First-principles data

Within PBE0-D3(BJ) on r²SCAN+rVV10 geometries, one He atom in amorphous-phase LaAlO₃ (lowest-energy site in one cell, centered 2.5 Å from the nearest atom of the pristine glass, shortest contact He–O 2.53 Å) (remark: not checked against measurements; a learned potential made the glass) is found to have a binding energy of the dissolved species in the host (free gas as zero, negative if bound) of 0.20 eV.
Interstitial Na in TaN (space group P-62m) was studied in DFT (r2SCAN) (remark: not checked against measurements; may not be converged with the cell's size), where its heat of solution of Na from bulk sodium equals 9.70 eV.
Within HSE06 on r²SCAN geometries, a single Sc atom inserted into an amorphous SiN:H network with 20 at.% H (charge state 0, averaged over the lowest-energy site in each cell) (remark: not checked against measurements; the glass is a bond-switching model; the guest binds to a flaw of the glass in some cells) is found to have a solution energy (atomic Sc reference) of -4.37 eV.
Within PBEsol on r²SCAN geometries, interstitial Rh in Nb (space group Im-3m) (remark: not checked against measurements) is found to have a heat of solution of Rh from bulk rhodium of 2.32 eV.
Within optB86b-vdW on r²SCAN geometries, a substitutional rhenium impurity at the silicon site in zirconium disilicide (space group Cmcm) (lowest-energy inequivalent site, rich limits bounded by the elemental phases or spontaneous vacancy formation, competing compounds not considered) (remark: not checked against measurements) is found to have a heat of solution of bulk rhenium at the Zr-rich limit of 1.28 eV and a heat of solution of bulk rhenium at the Si-rich limit of 2.29 eV.
Within DFT (r2SCAN), a substitutional tungsten impurity at the silicon site in rhodium monosilicide (space group Pnma) (remark: not checked against measurements) is found to have a solution energy of W relative to bulk W and bulk Si of 3.66 eV.
Cd on Ni's site in NiSi2 (space group Fm-3m) was studied in PBEsol on r²SCAN geometries (remark: not checked against measurements), where its solution energy of Cd relative to bulk Cd and bulk Ni equals 4.91 eV.
A substitutional beryllium impurity at the aluminum site in ruthenium monoaluminide (space group Pm-3m) (chemical potentials bounded by the elemental phases or spontaneous vacancy formation, competing compounds not considered) was studied in optB86b-vdW on r²SCAN geometries (remark: not checked against measurements), where its heat of solution of bulk beryllium at the Ru-rich limit equals 0.11 eV and its heat of solution of bulk beryllium at the Al-rich limit equals 1.37 eV.